Simulation summary

At the optB88-vdW level, R8 germanium (at 2.5 GPa) shows a calculated band gap of 0.00 eV. According to DFT (LDA), ordered Hf0.5Zr0.5 [P-6m2] (+1% biaxial strain in the (0001) plane) has a density of states within about 0.2 eV of the Fermi level of 0.897 states/eV per atom, a mean Fermi velocity of 3.040 10⁵ m/s, an energy relative to the unstrained cell of 2.668 meV/atom and a mean in-plane stress, positive in tension of 1.792 GPa. According to DFT (r2SCAN), C2Si [Imm2] has a volume of 8.8 Å³/atom. According to DFT (PBEsol), Ge2HfSiN4O2 [P1] has an electron effective mass of 0.44 m_e. According to MACE-MPA-0 (machine-learned potential), Sn4GeSiO8 [P3m1] (remark: without LO-TO splitting) has a highest zone-center phonon of 824 cm-1. At the PET-OMat-S+D3(BJ) (machine-learned potential) level, In3GaAl2P6 [P3m1] shows a formation energy of -0.32 eV/atom. According to DFT (r2SCAN), Al3B5N8 [Cm] (+2% uniaxial strain along [100], other dimensions held) (remark: doubtful) has a hole mass (harmonic mean over directions) of 0.691 m_e. At the DFT (PBE) level, a 2D slab of diarsenic tritelluride (As2Te3) (-0.75% uniaxial strain along a shortest lattice vector) shows an electron affinity of 3.89 eV. According to PET-OMAD-S (machine-learned potential), MgCd5S3Se3 [P3m1] has a lowest optical phonon at the zone centre (negative if imaginary) of 22.48 cm⁻¹. At the DFT (r2SCAN) level, Th2Sn3Bi3 [R-3m] (-1.5% uniaxial strain along [0001]) shows a lattice constant a of 6.903 Å, a lattice constant c of 16.55 Å, a density of 10.55 g/cm³, a mean distance to the nearest neighbour of 3.403 Å, a shortest distance from Bi to its first shell of neighbours of 3.403 Å and a longest distance from Bi to its first shell of neighbours of 3.451 Å. At the DFT (PBEsol) level, CuBiTe2 [R-3m] shows a density of states within about 0.2 eV of the Fermi level of 0.355 states/eV per atom and a mean Fermi velocity of 6.992 10⁵ m/s. According to PET-MAD-S 1.6 (machine-learned potential), Si6CGe5 [P3m1] (+1.5% biaxial strain in the (0001) plane) has a volume of 19.9 Å³/atom.